{"compound": "Cd₄Bi", "space_group": "P-3m1", "system": "lattice parameters set to In₄Bi values", "method": "GGA-PBEsol", "remark": "without LO-TO splitting", "highest zone-center phonon frequency [cm⁻¹]": 97}
{"compound": "MgNi", "space_group": "P4/mmm", "method": "DFT-LDA", "remark": "without LO-TO splitting", "highest zone-center phonon frequency [cm⁻¹]": 302}
{"compound": "Al₃P₂As", "space_group": "P3m1", "system": "uniaxial strain ∥ [1-100]: +1.5%", "method": "GGA-PBEsol", "remark": "without LO-TO splitting", "highest zone-center phonon frequency [cm⁻¹]": 432}
{"compound": "MgSb₂O₆", "space_group": "C2/m", "method": "HISS+SOC", "remark": "without LO-TO splitting", "highest zone-center phonon frequency [cm⁻¹]": 861}
{"compound": "spinel MgTi₂O₄", "system": "+3% biaxial (110) strain at constant perpendicular cell length", "method": "GGA-PBEsol", "remark": "without LO-TO splitting", "highest zone-center phonon frequency [cm⁻¹]": 594}
{"compound": "Na2PtS2", "space_group": "Immm", "method": "HSE", "remark": "without LO-TO splitting", "highest zone-center phonon frequency [cm⁻¹]": 359}
{"compound": "Ba₃Sb₂O₈", "space_group": "R-3m", "system": "lattice parameters set to Ba₃As₂O₈ values", "method": "r²SCAN", "remark": "without LO-TO splitting", "highest zone-center phonon frequency [cm⁻¹]": 818}
{"compound": "Na2MgZrSe4", "space_group": "P2/m", "system": "+0.5% biaxial strain in the (010) plane", "method": "r²SCAN", "remark": "without LO-TO splitting", "highest zone-center phonon frequency [cm⁻¹]": 273}